{"compound": "C16 Al2Cu(101)", "system": "11.3 Å thick layer", "method": "DFT-PBEsol", "density of states within about 0.2 eV of the Fermi level [states/eV per atom]": 0.378}
{"compound": "AuGa", "space_group": "Pnma", "system": "(001) surface, 12.9 Å film", "method": "optB88-vdW", "density of states within about 0.2 eV of the Fermi level [states/eV per atom]": 0.315}
{"compound": "MoPt2(010)", "space_group": "Immm, No. 71", "system": "3.9 Å thick layer", "method": "DFT-PBEsol", "density of states within about 0.2 eV of the Fermi level [states/eV per atom]": 1.351}
{"compound": "monoclinic Cr3Se4(001)", "system": "11.4 Å thick layer", "method": "DFT-PBE", "density of states within about 0.2 eV of the Fermi level [states/eV per atom]": 0.404, "spin polarisation near the Fermi level [%]": 87.83, "largest spin moment on one atom [μB]": 3.135}
{"compound": "FeB-type HfSi(001)", "space_group": "Pnma, No. 62", "system": "10.4 Å thick layer", "method": "DFT-PBEsol", "density of states within about 0.2 eV of the Fermi level [states/eV per atom]": 0.626}
{"compound": "CoNiO4", "space_group": "P2/m", "method": "DFT (LDA)", "density of states within about 0.2 eV of the Fermi level [states/eV per atom]": 0.567, "spin polarisation near the Fermi level [%]": -56.10, "largest spin moment on one atom [μB]": 0.664}
{"compound": "CoNiSi2(110)", "space_group": "Pmm2, No. 25", "system": "8.6 Å thick layer", "method": "DFT-PBEsol", "density of states within about 0.2 eV of the Fermi level [states/eV per atom]": 0.561, "largest spin moment on one atom [μB]": 0.000}
{"compound": "Ag", "method": "DFT-PBEsol", "remark": "doubtful", "density of states within about 0.2 eV of the Fermi level [states/eV per atom]": 0.275}